- CaFePN in P4/nmm, (100) facet, 7.3 Å film: HSE06 density of states within about 0.2 eV of the Fermi level 0.092 states/eV per atom, spin polarisation near the Fermi level 97.12 %, largest spin moment on one atom 2.536 μB
- Ta₅W₄Zn in P4/mmm: r²SCAN+SOC density of states within about 0.2 eV of the Fermi level 0.638 states/eV per atom
- Au₂PdSn in I-4m2, (100) facet, 8.2 Å film: HSE12s (remark: doubtful) density of states within about 0.2 eV of the Fermi level 0.382 states/eV per atom
- CaLa₂Te₃ in P-3m1: BLYP density of states within about 0.2 eV of the Fermi level 0.554 states/eV per atom